DFT results

r2SCAN meta-GGA gives HoVB4 in #55 (remark: 4f moments left out) a total magnetic moment per atom of 0.00 μB/atom.